Task: estimate the PBEsol result for YGaGe (P-62m) (on the lattice of YGaPb).
Answer: ⟨d_NN⟩ 2.807 Å and mean bond length between the Ge site and its 4 nearest neighbours 2.910 Å

Experiment gives GaAs (F-43m) a bulk modulus of 75.2 GPa (300 K).
Task: estimate the PBE+D3 result for WZ GaAs.
Answer: bulk modulus B 67 GPa

Task: estimate the HSE06+D3(BJ)-ATM result for In5GaAlN7 (R3m) (+2.4% biaxial strain in the (0001) plane).
Answer: theoretical electronic band gap 0.82 eV

Q: What does r2SCAN+rVV10 give for HfNb4C2N3 (R3m) (+1.6% biaxial strain in the (0001) plane)?
A: The theoretical electronic band gap is 0.00 eV.

Task: estimate the PBEsol result for a freestanding sheet of Mo₂HfSe₅Te.
Answer: density of states within about 0.2 eV of the Fermi energy 0.258 states/eV per atom

Q: What does PBE give for a freestanding sheet of Si?
A: The average two-dimensional elastic modulus E_2D is 70.10 N/m.

Task: estimate the PBEsol+D3 result for orthorhombic Au₂O₃ (Fdd2).
Answer: conduction-band effective mass 0.88 m_0

Q: What does optB88-vdW give for a freestanding sheet of GeBi₂Te₄?
A: The theoretical minimum vertical band gap is 0.697 eV.

Task: estimate the LDA result for monoclinic NiPt₂IrSi₄ (Pm) (ε_biax = +1.5% in the (100) plane).
Answer: unit-cell parameter a 5.289 Å, b 3.537 Å, unit-cell parameter c 5.973 Å, crystallographic density D_x 11.20 g/cm³, ⟨d_NN⟩ 2.370 Å and min. Ni–1NN distance 2.353 Å

Q: What does MACE-MPA-0 (machine-learned potential) give for orthorhombic Ca₄PSbO (Amm2) (ordered Amm2 structure with 67% unlike-atom pairs)?
A: The bulk modulus B is 50 GPa.

Q: What does PBEsol give for monoclinic Al₇InN₈ (Cm) (uniaxial [100] strain of +1.6%)?
A: The unit-cell parameter a is 21.44 Å, the b is 3.148 Å, the unit-cell parameter c is 5.475 Å, the crystallographic density D_x is 3.877 g/cm³, the ⟨d_NN⟩ is 1.907 Å and the min. In–1NN distance is 2.071 Å.

Q: What does PBEsol give for trigonal Mn₂CaAs₂ (P3̄m1) (remark: doubtful)?
A: The density of states within about 0.2 eV of the Fermi energy is 0.295 states/eV per atom.

Task: estimate the PET-OMAD-S (machine-learned potential) result for monoclinic Zr₅HfN₆ (C2/m).
Answer: Voigt–Reuss–Hill shear modulus 137.3 GPa and E_Hill 347.2 GPa

Task: estimate the PBEsol result for Pt3IrAl4 (R3).
Answer: average volume per atom 14.3 Å³ per atom

Task: estimate the LDA result for tetragonal Zr₂CaPbO₆ (I4̄2m).
Answer: orientationally averaged effective hole mass (harmonic average) 1.159 m_0

Q: What does PBE give for Li3Al2Sb2 (C2/m)?
A: The average volume per atom is 21.8 Å³ per atom.

Task: estimate the HSE06@PBE result for cubic Ta₂Cd₂O₇ (Fd3̄m).
Answer: theoretical minimum vertical band gap 3.937 eV

Q: What does LDA give for tetragonal PdCo₄Fe₅ (P4/mmm)?
A: The ΔH_f is 0.04 eV per atom.

Q: What does SevenNet-l3i5 (machine-learned potential) give for trigonal AlInCu₂O₄ (P312)?
A: The ΔH_f is -1.57 eV per atom.

Q: What does MACE-MPA-0+D3(BJ) (machine-learned potential) give for α-Sr3P2O8 (R-3m) (+1% uniaxial strain along [11-20])?
A: The E_strain is 0.436 meV/atom and the uniaxial tensile stress (negative in compression) is 1.072 GPa.

Q: What does HSE03 give for monoclinic ScYSi₂O₇ (C2/c) (ordered C2 structure with 33% unlike-atom pairs)?
A: The theoretical electronic band gap is 6.22 eV.

Q: What does PBE give for tetragonal Ru₃NbTa₂ (P4/mmm) (ε_biax = -3% in the (001) plane)?
A: The unit-cell parameter a is 2.981 Å, the unit-cell parameter c is 10.58 Å, the crystallographic density D_x is 13.39 g/cm³, the ⟨d_NN⟩ is 2.714 Å, the min. Nb–1NN distance is 2.827 Å and the maximum distance from Nb to its first-shell neighbors is 3.536 Å.

Task: estimate the r2SCAN result for monoclinic FeMnTlF₆ (C2/c).
Answer: magnetic moment 0.00 μB per atom

Task: estimate the PBE result for Cd4SSeTe2 (Pm).
Answer: ΔH_f -0.51 eV per atom

Q: What does PBE give for cubic Ta (Fm3̄m)?
A: The density of states within about 0.2 eV of the Fermi energy is 1.166 states/eV per atom and the ⟨v_F⟩ is 5.820 10⁵ m/s.

Task: estimate the LDA result for cubic TiTl₃F₆ (Fm3̄m).
Answer: magnetic moment 0.07 μB per atom

Task: estimate the PBE result for a sheet of Sn2Se3Te (on the lattice of W2Se3Te).
Answer: density of states within about 0.2 eV of the Fermi energy 0.353 states/eV per atom

Task: estimate the r2SCAN result for orthorhombic MoNbTaP₃ (Amm2) (uniaxial [100] strain of +1%).
Answer: average volume per atom 15.4 Å³ per atom

Task: estimate the PBE result for monoclinic Ni₂Pd₂GeSi₃ (Pm) (ε_biax = -0.5% in the (001) plane).
Answer: unit-cell parameter a 5.453 Å, b 3.433 Å, unit-cell parameter c 5.996 Å, crystallographic density D_x 7.207 g/cm³, ⟨d_NN⟩ 2.357 Å and min. Ge–1NN distance 2.419 Å

Q: What does HSE06@PBE give for rhombohedral Sn₃SiO₈ (R3̄) (at the lattice parameters of Sn₃GeO₈)?
A: The theoretical minimum vertical band gap is 1.933 eV.

Task: estimate the PBE+D3(BJ) result for orthorhombic CdCaPI (Pmm2) (pressurized to 1 GPa).
Answer: conduction-band effective mass 0.24 m_0

Task: estimate the PET-OMAD-S+D3(BJ) (machine-learned potential) result for Ga2TeSe (R3m) (-3.6% biaxial strain in the (0001) plane, other dimensions held) (remark: without LO-TO splitting).
Answer: highest optical phonon frequency at Γ 312 cm⁻¹